Simulation summary

## alpha-aluminum(III) oxide (No. 167), La–La defect pair (La$_\text{Al}$–La$_\text{Al}$), charge +1, spin 1/2, about C1 symmetry, nucleus: Al with 6 O at 1.81 to 1.97 Å, 1.97 Å from the atom with the most spin
r2SCAN on HSE06 geometries results
remark: the sign means little, as η is near 1
quadrupole coupling eQVzz/h of ²⁷Al: -5.38 MHz

## 2H-aluminium nitride, Ir replacing Al, charge +1, spin 1/2, about C1 symmetry, nucleus: Al with 4 N at 1.88 to 1.89 Å, 3.23 Å from the atom with the most spin
hybrid DFT (HSE06) results
quadrupole coupling eQVzz/h of ²⁷Al: 2.80 MHz
field-gradient asymmetry η: 0.66
net spin on the atom (in its Voronoi cell): 0.013 electrons
net s spin on the atom (in its PAW sphere): 0.002 electrons
net p spin on the atom (in its PAW sphere): 0.004 electrons
net d spin on the atom (in its PAW sphere): 0.003 electrons